1. CuNbRu in I4mm: DFT (PBEsol) formation energy -0.1 eV/atom
2. Cr2GaC (chromium gallium carbide) in R-3m: DFT (PBEsol) formation energy -0.2 eV/atom
3. Al5Ga in P-6m2: HSE06 hybrid DFT (remark: doubtful: it includes the strain energy of another functional's geometry) formation energy 0.1 eV/atom
4. S4SeTeW3 in Cm: vdW-DF (remark: doubtful: it includes the strain energy of another functional's geometry) formation energy -0.6 eV/atom